First-principles data

wurtzite AlN (P63mc), C on N's site next to S on N's site, charge 0, atom: Al with 1 C at 1.87 Å, 2 N at 1.87 Å and 1 S at 2.23 Å, 1.9 Å from the defect | PBEsol ΔSCF on r²SCAN geometries (remark: such values missed their lab check, which had only other elements) | ΔBE(Al 2p) vs. defect-free bulk: -0.59 eV
zinc-blende AlAs (F-43m), Se on As's site, charge +1, atom: Al with 3 As at 2.44 Å and 1 Se at 2.55 Å, 2.6 Å from the defect | r²SCAN ΔSCF (remark: such values missed their lab check, which had only other elements; one k-point can split like atoms by about 0.3 eV) | ΔBE(Al 2p) vs. defect-free bulk: 0.78 eV | initial-state contribution to the Al 2p core-level shift relative to the perfect crystal: 0.74 eV | ΔE_B(Al 2p) due to final-state effects (vs. the pristine host): 0.04 eV
alpha-alumina, pair made of Ca on the Al site and F on the O site, charge -2, atom: Al with 1 F at 1.79 Å and 5 O at 1.89 to 2.02 Å, 1.8 Å from the defect | PBEsol ΔSCF on r²SCAN geometries (remark: such values missed their lab check, which had only other elements) | ΔBE(Al 2p) vs. defect-free bulk: -1.08 eV
overlayer of Al2O3 on (001)-oriented In0.5Ga0.5As terminated by cations, Al atom (bonded to 4 O at 1.75 to 1.79 Å; 1.9 Å from the defect's centre; 3.3 Å into the amorphous Al2O3 from the interface) at an O vacancy (charge 0; 1.7 Å into the amorphous Al2O3 from the interface) in a stack | PBEsol ΔSCF on HSE06 geometries (remark: atoms' shifts narrowly missed their lab check; one small model of the interface; the alloy is an ordered stand-in; includes a wider rearrangement of the stack; its carriers may lie in a trap of the stack's own; the frozen core made Al's shifts 12% off in test molecules) | Al 2p XPS peak shift toward higher binding energy from the average position inside the amorphous Al2O3 before the defect is introduced: 0.50 eV | initial-state contribution to the Al 2p core-level shift relative to the mean line position inside defect-free amorphous Al2O3: 0.54 eV | core-hole relaxation contribution to the Al 2p chemical shift vs. the defect-free a-Al2O3 interior average: -0.04 eV